Q: What does PBEsol give for an α-In2Se3-type monolayer of GaInS3 (S-Ga-S-In-S from the bottom) (relaxed from a polar start, fourfold metal below and sixfold above) (remark: not checked against measurements)?
A: The lattice constant is 3.740 Å, the thickness between its outer atomic planes is 6.09 Å, the height of the middle anion above the metals' mean is 0.275 Å, the out-of-plane 2D polarization (positive upward) is -14.02 pC/m and the electrostatic potential step (vacuum above minus below) is -1.584 V.

Q: What does optB86b-vdW give for an antiparallel bilayer of GaSe-type AlSe on GaSe sliding from AbbA BaaB to AbbA CbbC stacking (stacking sequence read from the bottom up, capital letters denote anions, lattice-matched by strain) (remark: not checked against measurements)?
A: The lattice constant is 3.761 Å, the change in the electrostatic potential step (vacuum above minus below) is 21.9 mV and the switchable 2D polarization (half the magnitude of the change in the vertical dipole per area) is 0.097 pC/m.

Q: What does LDA give for a CuYP2S6 monolayer isostructural with monolayer CuInP2S6 (relaxed from polar initial geometry, dipole pointing upward) (remark: not checked against measurements; another form is lower than the polar one)?
A: The lattice constant is 6.072 Å, the thickness between its outer atomic planes is 3.35 Å, the out-of-plane 2D polarization (positive upward) is 2.93 pC/m and the electrostatic potential step (vacuum above minus below) is 0.331 V.

Q: What does LDA give for a CuInP2S6-type monolayer of AgLaP2S6 (relaxed from a polar start, dipole pointing down) (remark: not checked against measurements)?
A: The lattice constant is 6.248 Å, the thickness between its outer atomic planes is 3.30 Å, the out-of-plane 2D polarization (positive upward) is -3.18 pC/m and the electrostatic potential step (vacuum above minus below) is -0.360 V.

Q: What does optB86b-vdW give for a bilayer of HfSSe (S-Hf-Se from the bottom) on HfSSe (Se-Hf-S from the bottom) sliding from AcB CbA to AcB AcB stacking (sites lettered from the bottom, anions in capitals) (remark: not checked against measurements)?
A: The lattice constant (fixed at the lone layer's) is 3.669 Å.

Task: estimate the LDA result for a bilayer of GaSe-type Ga2SSe (S-Ga-Ga-Se from the bottom) on GaS sliding from AbbA BccB to AbbA CaaC stacking (stacking sequence read from the bottom up, capital letters denote anions, lattice-matched by strain) (remark: not checked against measurements).
Answer: lattice constant 3.574 Å, change in the electrostatic potential step (vacuum above minus below) 41.0 mV, switchable 2D polarization (half the magnitude of the change in the vertical dipole per area) 0.181 pC/m, sliding barrier (out of AbbA BccB stacking) 14.58 meV per unit cell, sliding barrier per area (out of AbbA BccB stacking) 1.317 meV/Å² and sliding barrier (out of AbbA CaaC stacking) 14.24 meV per unit cell

Task: estimate the optB86b-vdW result for a bilayer of GaSe-type Ga2SSe (S-Ga-Ga-Se from the bottom) on GaSe sliding from AbbA BaaB to AbbA CbbC stacking (stacking sequence read from the bottom up, capital letters denote anions, lattice-matched by strain) (remark: not checked against measurements).
Answer: lattice constant 3.727 Å, change in the electrostatic potential step (vacuum above minus below) 3.4 mV and switchable 2D polarization (half the magnitude of the change in the vertical dipole per area) 0.015 pC/m

Q: What does LDA give for a bilayer of PtSSe (S-Pt-Se from the bottom) on GaS sliding from AbbA BcA to AbbA CaB stacking (sites lettered from the bottom, anions in capitals, strained to a common lattice) (remark: not checked against measurements)?
A: The lattice constant is 3.562 Å, the change in the electrostatic potential step (vacuum above minus below) is 177.8 mV, the switchable 2D polarization (half the magnitude of the change in the vertical dipole per area) is 0.787 pC/m, the sliding barrier (out of AbbA BcA stacking) is 25.25 meV per unit cell, the sliding barrier per area (out of AbbA BcA stacking) is 2.298 meV/Å² and the sliding barrier (out of AbbA CaB stacking) is 18.19 meV per unit cell.

Q: What does PBEsol give for monolayer AlInSe3 in the α-In2Se3 structure with atomic sequence Se–Al–Se–In–Se from bottom to top (geometry optimized from a polar guess, CN 4 metal at the bottom and CN 6 metal at the top) (remark: not checked against measurements; another form is lower than the polar one)?
A: The lattice constant is 3.905 Å, the thickness between its outer atomic planes is 6.46 Å, the height of the middle anion above the metals' mean is 0.294 Å, the out-of-plane 2D polarization (positive upward) is -12.42 pC/m and the electrostatic potential step (vacuum above minus below) is -1.403 V.

Task: estimate the r2SCAN+rVV10 result for MoSSe bilayer on the AbA BcB-to-AbA CaC sliding path, upper layer Se-Mo-S and lower layer S-Mo-Se (bottom to top) (-2% equibiaxial strain, bottom-up stacking notation, uppercase anions) (remark: not checked against measurements).
Answer: lattice constant (fixed at the lone layer's with this strain) 3.171 Å, magnitude of the electrostatic potential step across a lone MoSSe layer on this lattice 0.759 V, change in the electrostatic potential step (vacuum above minus below) 57.7 mV, switchable 2D polarization (half the magnitude of the change in the vertical dipole per area) 0.255 pC/m, interlayer binding energy 21.64 meV/Å² and sliding barrier 11.98 meV per unit cell

Task: estimate the r2SCAN+rVV10 result for a bilayer of H-MoSTe (Te-Mo-S from the bottom) on H-MoSTe (S-Mo-Te from the bottom) sliding from AbA BcB to AbA CaC stacking (sites labeled bottom to top, uppercase for anions and lowercase for cations) (remark: not checked against measurements).
Answer: lattice constant (fixed at the lone layer's) 3.350 Å, magnitude of the electrostatic potential step across a lone H-MoSTe layer on this lattice 1.521 V, change in the electrostatic potential step (vacuum above minus below) 38.3 mV, switchable 2D polarization (half the magnitude of the change in the vertical dipole per area) 0.169 pC/m, interlayer binding energy 20.97 meV/Å² and sliding barrier 12.48 meV per unit cell

Q: What does optB86b-vdW give for parallel-aligned 2L GaSe under interlayer sliding from AbbA-BccB to AbbA-CaaC stacking (at 4 GPa vertical pressure, sites listed from the bottom up, capitals for anions) (remark: not checked against measurements)?
A: The lattice constant (fixed at the lone layer's) is 3.773 Å, the change in the electrostatic potential step (vacuum above minus below) is 101.8 mV, the switchable 2D polarization (half the magnitude of the change in the vertical dipole per area) is 0.451 pC/m, the 2D elastic constant C11 of one layer is 73.6 N/m and the 2D elastic constant C12 of one layer is 16.7 N/m.

Q: What does rev-vdW-DF2 give for a bilayer of α-In2Se3-type Ga2Te3 (fourfold side down) on α-In2Se3-type Ga2Te3 (fourfold side up) sliding from AcBbA BaAcB to AcBbA CbBaC stacking (sites labeled bottom to top, uppercase for anions and lowercase for cations) (remark: not checked against measurements; a layer's own planes slip at some shifts, so it may keep its form only by symmetry)?
A: The lattice constant (fixed at the lone layer's) is 4.119 Å.

Q: What does r2SCAN+rVV10 give for an α-In2Se3-type monolayer of Al2Se3 (relaxed from a polar start, fourfold metal below and sixfold above)?
A: The lattice constant is 3.749 Å.

Task: estimate the LDA result for 1L In2S2Se (α-In2Se3 prototype, bottom→top S-In-Se-In-S) (geometry optimized from a polar guess, CN 4 metal at the bottom and CN 6 metal at the top) (remark: not checked against measurements; another form is lower than the polar one).
Answer: lattice constant 3.867 Å, thickness between its outer atomic planes 6.50 Å, height of the middle anion above the metals' mean 0.399 Å, out-of-plane 2D polarization (positive upward) -11.99 pC/m and electrostatic potential step (vacuum above minus below) -1.354 V

Task: estimate the rev-vdW-DF2 result for a parallel bilayer of MgCl2 on PtSe2 sliding from AbC AbC to AbC BcA stacking (sites lettered from the bottom, anions in capitals, strained to a common lattice) (remark: not checked against measurements).
Answer: lattice constant 3.684 Å, change in the electrostatic potential step (vacuum above minus below) -74.1 mV and switchable 2D polarization (half the magnitude of the change in the vertical dipole per area) 0.328 pC/m